Calculated properties

Task: estimate the PBEsol on r2SCAN+rVV10 geometries result for a free-standing (001) film of 6 cation layers cut from polar orthorhombic (Pca21) Hf0.5Zr0.5O2 (polar axis c, Hf and Zr in alternate planes, 1×2 cell, with 2 × (OH⁻ added on the positive face and H⁺ added on the negative face), doped with 1 Si for Hf per 53 Å² cell, dopants in the outermost cation layer at the polarization's negative face) (remark: not checked against measurements; includes a lasting rearrangement of the host).
Answer: ΔE_sol (reactant α-cristobalite, product m-HfO2) -0.749 eV per Si

Task: estimate the LDA on r2SCAN+rVV10 geometries result for a T-phase (P42/nmc) ZrO2 (101) film with 6 layers of metal ions and vacuum on both sides (indexed on a 3.6 × 3.6 × 5.2 Å cell, bare, doped with 1 Si for Zr per 45 Å² cell, dopants in the outermost cation layer) (remark: not checked against measurements).
Answer: ΔE_sol (reactant α-cristobalite, product m-ZrO2) 0.721 eV per Si and vacuum-level step change ΔΔE_vac (doped minus undoped, dopant side minus opposite side) 0.72 eV